Simulation summary

According to HSE06@PBE, ordered Ba₀.₅Ca₀.₅HfO₃ (space group Fm3̄m, no. 225) has a theoretical smallest direct gap of 5.425 eV.
According to GW (G0W0 from PBEsol), InAl2PAs2 (space group I-4m2) (at 1 GPa) has a theoretical smallest direct gap of 1.944 eV.